Computed values

[DD-r2SCAN] 2H-tungsten disulfide (P6₃/mmc), N substituting for S (N_S), total spin moment of 1 μB in the 0 charge state and 0 μB in the -1 charge state (remark: depends on the cell's size; such values missed their lab check): vertical emission energy for radiative electron capture at charge state 0 = 1.25 eV, vertical photoionisation energy for electron release from charge state -1 = 1.28 eV, vertical PL energy, valence band hole captured by the defect at q = -1 = 0.23 eV, vertical valence-band-to-defect transition energy, initial charge 0 = 0.26 eV
[B2GP-PLYP-D3(BJ)//ωB97X-D3(BJ)] gas-phase dissociative ionization e⁻ + Te(tBu)Cl → Te(tBu)⁺ + Cl + 2 e⁻ (remark: not checked against measurements): 0 K thermochemical threshold energy = 10.58 eV
[LAK] extra F atom at an interstitial site in an m-ZrO₂(010) stack between TiN(001) electrodes, O-enriched by 5.5 per nm², at a depth of 2.4 Å into the electrode from interface 1, 9.2×10¹³ cm⁻² (remark: one site in one model; the defect moves or rebonds away from this site; another form of the defect shifts it differently; only its sign was checked against measurements): change in electron barrier height, ΔΦB,n (positive = higher EWF) = 0.00 eV
[DD-r2SCAN] tetragonal germanium dioxide, Sb–vacancy complex (Sb_Ge–V_Ge), lowest-energy configuration for each charge state (remark: the supercell may bias an open shell's anisotropy; not checked against measurements): lowest principal value of the defect elastic dipole, q = -2, Fermi energy at the valence-band maximum (expansion positive) = 11.2 eV, intermediate principal double-force moment of the defect (elastic dipole, positive = expansive), charge -2, Fermi level at the top of the valence band = 21.5 eV, highest principal component of the elastic dipole tensor, P_max (charge state -2, Fermi level at the valence band maximum, positive for expansion of the host) = 22.7 eV
[r2SCAN+rVV10] NH₂/NH-terminated β-Si₃N₄(0001) (6.0 NH₂ nm⁻², 6.0 NH nm⁻²), band of the symmetric Si-N stretch of NH bonded to two Si (mixed with the rock of CH3 bonded to Si; symmetric Si-C stretch of CH3 bonded to Si; one mode per cell) at the reacting site after the step N-H* + SiMe3Cl → N-SiMe2Cl* + CH4, 1.5 nm² per periodic cell (remark: the product may have lower forms): bond length averaged over the stretching bonds = 1.713 Å, bond-projected interatomic force constant in Cartesian coordinates = 20.0 eV/Å²
[RPBE//rev-vdW-DF2] CH3O adsorbed on Ru(10-15) precovered with 1.2 chd per nm², 1.69 nm² cell, chd: 1,3-cyclohexadiene (remark: the same calculation in rev-vdW-DF2 missed its lab check on clean surfaces): ΔEf (vs. CH₄(g), H₂O(g), H₂(g)) = 0.87 eV
[HISS] HZO (Pc), La–vacancy complex (La_Zr–V_O), O site, 1 Hf + 2 Zr neighbours at a mean 2.11 Å, net moment 0 μB at charge +1 and 1 μB at charge 0 (remark: such values missed their lab check): 0 K emission peak width (FWHM) for capture of a CBM electron by the +1 charge state = 0.52 eV
[transition-state theory on RPBE with r2SCAN+rVV10's prefactor] single Bi adatom at an A step (with a square microfacet) of Zn(0001) (remark: the same calculation in r2SCAN+rVV10 missed its lab check on barriers): k_edge per path for hopping along the step foot (T = 25 °C) = 70000 s⁻¹, k_edge per path for hopping along the step foot (T = 100 °C) = 2.2e+06 s⁻¹, k_edge per path for hopping along the step foot (T = 250 °C) = 1.1e+08 s⁻¹, k_edge per path for hopping along the step foot (T = 400 °C) = 9.7e+08 s⁻¹
[RPBE//r2SCAN+rVV10] pristine MgO(100) after adsorption of 8.5 HBr/nm², removal of one surface atom as H2O(g), 1.41 nm² slab cell (remark: not checked against measurements; a rebuilt layer, which a real surface needn't reach; an upper bound): lowest-energy removal cost among the sites examined, any ligands taken off the surface = 1.91 eV
[ωB97M-V//ωB97X-D3(BJ)] reaction of TaCl₃I₂ with HI to form TaCl₂I₃ and HCl in the gas phase (remark: this method missed its lab check on activation energies): activation enthalpy ΔH‡ at 298 K for the singlet pathway from isolated reactants = 35.0 kJ/mol
[ωB97M-V/C-PCM//B3LYP-D4 with no outer waters and a literature proton hydration energy] deprotonation of [Sn(C₂O₄)(H₂O)₂] in water to give [Sn(C₂O₄)(OH)]⁻, H₂O and H⁺, ligand, in any protonation state: oxalate (remark: the same calculation in ωB97M-V/SMD missed its lab check): acid ionization constant (pK_a) at 25 °C = 0.5
[one-shot HSE06 on r2SCAN+rVV10 orbitals and geometries] substrate-free Hf₀.₅Zr₀.₅O₂ film 6 cation layers thick, cut parallel to the (101) plane of the tetragonal P42/nmc crystal, indexed on a 3.6 × 3.6 × 5.2 Å cell, Hf and Zr in alternate planes, with 2 H2O taken up on each face, doped with 2 Gd for Hf and 1 O vacancy per 45 Å² cell, dopants in the outermost cation layer at the face with the higher vacuum level before doping (remark: not checked against measurements): solution energy with chemical potentials set by bixbyite-type Gd₂O₃ and m-HfO₂ = -0.671 eV per Gd
[HSE06] A-type lanthanum oxide, Al–F complex (Al_La–F_O), charge 0, spin 1/2, on the O site with 6 La at a mean 2.73 Å, about C1 symmetry, nucleus: La with 7 O at 2.41 to 2.97 Å, 3.76 Å from the atom with the most spin (remark: the cell is far too small for this state; the isotropic part lacks core polarization): smallest-magnitude principal value of the ¹³⁹La hyperfine tensor = 12.9 MHz, lanthanum-139 principal hyperfine constant A2 (second largest in magnitude) = 13.2 MHz, principal ¹³⁹La hyperfine coupling of largest magnitude = 40.2 MHz
[rev-vdW-DF2//r2SCAN+rVV10] five-coordinate site of α-AlF₃(011̄2), ligand transfer F* + AlCl(CH3)2 → Cl* + AlF(CH3)2, which hands Cl to a top Al atom (originally bonded to 5 F; already with 1 Cl in place of as many F), 1.92 nm² slab cell (remark: not checked against measurements; other bonds change too; the ligand ends on another atom): energy of the separated products relative to the most strongly bound state found = 2.50 eV
[one-shot HSE06 on r2SCAN+rVV10 orbitals and geometries] polar o-phase (Pca21) HfO₂ (011) film with 12 layers of metal ions and vacuum on both sides, polar along c, added OH⁻/H⁺ ion pairs at 1 per 37 Å² cell, anion on the positive face and cation on the negative (remark: not checked against measurements; the bare film is only metastable): H₂O adsorption energy per pair of charges placed on the faces, relative to the clean slab (negative if exothermic) = -3.414 eV
[HSE06 on r2SCAN geometries] a-InGaO (In:Ga = 2:1), O atom (bonded to 4 In at 2.12 to 2.38 Å), quenched sample no. 3, free of defects (remark: such values missed their lab check; a learned potential made the glass): ¹⁷O quadrupolar coupling constant C_Q = 2.09 MHz